amorphous GaZnO_x (Ga/Zn = 2/1), 96 O atoms, defect-free, quenched sample 8; DFT (r2SCAN) (remark: not checked against measurements; a learned potential made the glass); mean initial-state O 1s binding-energy shift (of the 53 bonded to 2 Ga and 1 Zn, relative to the mean of all) 0.03 eV; mean initial-state O 1s binding-energy shift (of the 5 bonded to 2 Ga and 2 Zn, relative to the mean of all) 0.06 eV; mean initial-state O 1s binding-energy shift (of the 23 bonded to 3 Ga, relative to the mean of all) 0.14 eV; mean initial-state O 1s binding-energy shift (of the 11 bonded to 1 Ga and 2 Zn, relative to the mean of all) -0.37 eV
TaN [P-6m2], Sn migration by the interstitial mechanism; DFT (r2SCAN) (remark: not checked against measurements); energy of the true interstitial above the lowest form, where it takes a host atom's site 1.96 eV
the gas-phase protolysis Nb(OH)2F3 + H2O → Nb(OH)3F2 + HF; ωB97X-D3(BJ); Nb-F distance (reacting bond in the first reactant) 1.90 Å; Nb-F Mayer bond order (reacting bond in the first reactant) 0.86; Hirshfeld charge on the Nb in the first reactant 1.10 e; H-O distance (reacting bond in the second reactant) 0.96 Å; H-O Mayer bond order (reacting bond in the second reactant) 1.00
reaction MoH2Cp2(g) + NH3(g) → MoN(s) + 25/6 C2H2(g) + 5/3 CH4(g); r²SCAN+rVV10//rev-vdW-DF2 (remark: this method missed its lab check, putting depositions too far uphill); electronic reaction energy 7.10 eV; reaction free energy with each gas at 1 bar (200 °C) 3.73 eV; reaction free energy with each gas at 1 bar (300 °C) 3.10 eV; reaction free energy with each gas at 1 bar (400 °C) 2.46 eV
CO2 on the Al-terminated (100) surface of NiAl; r²SCAN+rVV10//rev-vdW-DF2 (remark: the same calculation in rev-vdW-DF2 missed its lab check); adsorption energy (negative if bound) -2.40 eV; formation energy (against H2O(g), CH4(g) and H2(g)) -0.08 eV
amorphous Na2Si2O5, reaction Na-O + H2 → Na-H + H-O of one molecule with one Na-O bond, at one 2.34 Å bond picked for a low transition state and for a low product, with the attacked Na bonded to 4 O, and the leaving O to 1 Si and 3 Na at angles of 101°, 104° and 135° to the bond; r²SCAN on r²SCAN+rVV10 geometries (remark: barely checked against measurements; a learned potential made the glass; other bonds change too; probably about 0.2 eV too low, to judge by coupled cluster on molecules; the search is unsure in glasses with a metal; the attacked bond doesn't fully break); transition-state energy (relative to the free gas and the empty glass) 1.02 eV; activation barrier (from the molecule's lowest state beside the bond) 1.07 eV
tantalum diboride [P6/mmm, no. 191], silicon interstitial migration; HSE06 on r²SCAN geometries (remark: not checked against measurements; a lower path may be missing; a hybrid on so coarse a k-mesh is unreliable in a metal); migration barrier (within the (001) plane) 3.76 eV
amorphous phase of In-Ga-Zn-O with 2:3:1 cation stoichiometry, O atom (bonded to 1 In and 2 Ga; 3.47 Å from the defect) at interstitial H (charge -1; as a hydroxyl; nearest metals Ga at 2.6 Å, Ga at 2.6 Å, Ga at 2.8 Å, Ga at 3.4 Å and Zn at 3.4 Å); DFT (r2SCAN) (remark: such values missed their lab check; a learned potential made the glass; it may ionize in a larger cell; metals trap two of the electrons, and in HSE06 such forms are almost never as stable as charge +1); quadrupole coupling C_Q of ¹⁷O 5.12 MHz; field-gradient asymmetry η 0.63
reaction NiCp(NO)* → Ni(cyclo[CCHCHCHCH])(NO)* + H* on Si-terminated NiSi2(111) precovered with 5.2 I per nm², 1.15 nm² cell; r²SCAN+rVV10//rev-vdW-DF2 (remark: the same calculation in rev-vdW-DF2 missed its lab check on clean surfaces' barriers; an adsorbed state may be short-lived); activation barrier from the adsorbed reactant 1.38 eV
Mo(110) with no preadsorbed species, band of the scissor of CH2 bonded to C and three Mo (one mode per cell) at the reacting site after the step ZnEt2 → ZnEt* + Et*, 1.1 nm² cell; DFT (PBEsol) (remark: such values missed their lab check in r2SCAN+rVV10; the product may have lower forms); harmonic wavenumber 1250 cm-1
NbB2 [P6/mmm], Ta on Nb's site; PBEsol on r²SCAN geometries (remark: not checked against measurements); solution energy (against bulk Ta and bulk Nb) 0.18 eV
CdMg3Te4 [P-43m, no. 215], silicon incorporated on the cadmium sublattice (Si_Cd), an ordered alloy, in the growth that favours it most, with chemical potentials relative to the elements of 0 eV for Si and -0.87 eV for Cd; r²SCAN+rVV10 with HSE06 band edges (remark: not checked against measurements); formation energy with Fermi level at valence band top (charge +2) -0.80 eV; formation energy with Fermi level at valence band top (charge +1) 0.32 eV; formation energy with Fermi level at valence band top (charge 0) 1.80 eV; formation energy with Fermi level at valence band top (charge -1) 4.48 eV; formation energy with Fermi level at valence band top (charge -2) 7.74 eV; formation energy with Fermi level in mid gap 1.70 eV
SnO2 with an amorphous structure, one Kr atom; transition-state theory on r²SCAN on r²SCAN+rVV10 geometries (remark: not checked against measurements; a learned potential made the glass; uncertain by an order of magnitude or more; a real film may be far more permeable; in some cells a lower path may be missing, or what the saddle joins is unconfirmed, or one of the path's saddles is unconfirmed, so the barrier may be too low, or the top is approximate, as no saddle converged); log10 of the permeability in mol/(m s Pa) (dilute gas, 25 °C, median over 5 cells) -122.9; log10 of the permeability in mol/(m s Pa) (dilute gas, 200 °C, median over 5 cells) -82.9; log10 of the permeability in mol/(m s Pa) (dilute gas, 400 °C, median over 5 cells) -62.6
gaseous ZrC16H40N4Si2, the monomer of Zr2(C8H20N2Si)4 (C8H20N2Si has SMILES CC(C)[N-][Si](C)(C)[N-]C(C)C), from the crystal with space group P21/c, 4 formula units per primitive cell; rev-vdW-DF2; dipole moment 0.39 D
zinc-blende cadmium(II) telluride [F-43m, no. 216], arsenic–chlorine complex (As_Te–Cl_Te), charge 0, Cs symmetry, further mode above the host's phonon bands: the 2nd highest of 3, largest on an As with 4 Cd as neighbours; DFT (r2SCAN) (remark: the structure may be metastable in r2SCAN); harmonic wavenumber 213 cm-1
AlN [P63mc], ordered alloy with Be on 1 of 8 Al sites, wurtzite structure, neutral Al7BeN8 cell of symmetry P3m1, in tension along [0001], other stresses relaxed; RPBE (remark: not checked against measurements; the cell distorts with no load, and only one orientation of that was followed; earlier instabilities weren't tested); engineering tensile strain at the peak stress 16.1 %; change in the ideal tensile strength from the pure host's -20.1 %
monoclinic hafnium(IV) oxide [P2_1/c, no. 14], indium–tin complex (In_Hf–Sn_Hf), charge 0, spin 1/2, about C1 symmetry, nucleus: O with 3 Hf at 2.04 to 2.19 Å, 2.68 Å from the atom with the most spin; r²SCAN on HSE06 geometries (remark: a lower, rearranged state exists; in a test radical the isotropic part was over 25% off the all-electron value); isotropic ¹⁷O hyperfine coupling a -15.2 MHz; axial ¹⁷O hyperfine coupling b (A∥ = a + 2b) -13.4 MHz
a-SiO2/a-InGaZnO4 stack (model 2), O atom (bonded to 3 Si at 1.77 to 1.78 Å; 2.0 Å from the defect's centre; 5.9 Å into the amorphous SiO2 from the interface) at an O vacancy (charge +2; 5.7 Å into the amorphous SiO2 from the interface) in a stack; PBEsol ΔSCF on HSE06 geometries (remark: atoms' shifts narrowly missed their lab check; one small model of the interface; atoms move off their sites; includes this model's interface dipole); core-level O 1s binding-energy shift (relative to the mean line inside the amorphous InGaZnO4 without the defect) 4.74 eV; initial-state part of the O 1s shift (relative to the mean line inside the amorphous InGaZnO4 without the defect) 3.25 eV; final-state (screening) part of the O 1s shift (relative to the mean line inside the amorphous InGaZnO4 without the defect) 1.49 eV
Si(100)-(2×1) surface with all dimers doubly occupied by F (one per dimer atom), one impact of a neutral 50 eV Ar atom, incident at 55° from the normal, on a line that passes 1.84 Å from F 1.5 Å above the top and 1.23 Å from F 1.5 Å above the top, slab at 0 K, depths below the host's highest atom, negative above it; r²SCAN molecular dynamics (remark: one trajectory, not a mean); gain in potential energy (at 0.8 fs) -0.02 eV; gain in potential energy (at 5 fs) 0.00 eV; gain in potential energy (at 9.2 fs) 0.11 eV; gain in potential energy (at 13.4 fs) 0.56 eV; gain in potential energy (at 17.6 fs) 1.66 eV; gain in potential energy (at 21.9 fs) 2.05 eV
an extra C atom in amorphous Ta75Si25, in one cell, at the most stable site, with nearby atoms Ta 2.15, Ta 2.16, Ta 2.17, Ta 2.18, Ta 2.28, Ta 2.36 Å away, without zero-point energy; DFT (r2SCAN) (remark: not checked against measurements; the glass itself settled at a site, which makes this unsure; a most stable site has a host atom moved to another place, and a lower one may have been missed; a learned potential made the glass); solution energy at the most stable site (per atom, from diamond) -1.94 eV
amorphous InGaO_x (In/Ga = 1/5), O atom (bonded to 1 In and 2 Ga at 1.83 to 2.14 Å) (the higher in coupling of 2 such), defect-free, quenched sample 5; r²SCAN with semicore states (remark: such values missed their lab check; a learned potential made the glass); quadrupole coupling C_Q of ¹⁷O 5.31 MHz
octafluorocyclobutane adsorbed on α-cristobalite SiO2(101) with 4.9 F per nm², coverage 0.61 per nm², intact; rev-vdW-DF2//r²SCAN+rVV10 (remark: not checked against measurements); adsorption energy (negative if bound) -0.28 eV
bare (110)-oriented GaSb substrate, etch step *SbH2 + *SbH → *Sb + SbH3(g) (SbH3 forming from SbH2 and a neighbouring SbH; once the site has reacted with 3 HBr), 1.58 nm² cell; r²SCAN+rVV10 (remark: not checked against measurements; other bonds change too; the initial surface may have a lower form; the path doesn't form the gaseous product); reverse barrier (from the adsorbed products) 0.34 eV
gaseous SbMe2(NiPr2), name: (diisopropylamido)dimethylantimony; ωB97M-V//ωB97X-D3(BJ) (remark: the ion is at best metastable); Sb 5p share of the extra electron's orbital in the relaxed anion 60 %; N 2p share of the extra electron's orbital in the relaxed anion 15 %; C 2p share of the extra electron's orbital in the relaxed anion 9 %; H 1s share of the extra electron's orbital in the relaxed anion 5 %; root-mean-square radius of the extra electron's orbital in the relaxed anion 2.3 Å